CoSi2 (cobalt disilicide) (Fm-3m, No. 225), isolated 0.71 nm thick (100) slab, 5 atomic layers, both faces Si-terminated, with 7.1 O atoms/nm² adsorbed in an ordered layer on the top face, 300 K, current along [001]
functional: PBEsol on rescaled r²SCAN geometries
remark: not checked against measurements
width-normalized ballistic conductance: 5.89 G₀/nm
conductance per unit cross-section in the ballistic limit: 0.645 ×10¹⁵ S/m²
bulk-normalized ballistic conductance per area: 0.800
fraction of bulk conductivity at the same constant scattering time: 0.472
ballistic conductance normalized to the clean-film value in the same crystallographic direction: 0.789